Computed values

[r2SCAN+rVV10] low-cristobalite SiO2(101) (single-silanol coverage: 4.9 nm⁻²), band of the symmetric C-H stretch of CH3 bonded to Ga (2 modes per cell) at the reacting site after the step Hf-O-H* + GaMe3 → Hf-O-GaMe2* + CH4 (earlier: HfCl4 binds at O-H and loses Cl as HCl, then H2O replaces the grafted group's Cl with OH, releasing HCl (three times)), in-plane cell area of 1.6 nm² (remark: such values missed their lab check in r2SCAN+rVV10; the product may have lower forms): intensity-weighted mean harmonic frequency = 3020 cm^-1, Morse-estimated fundamental ν_01 = 2892 cm^-1, harmonic wavenumber after deuteration (H → D) = 2166 cm^-1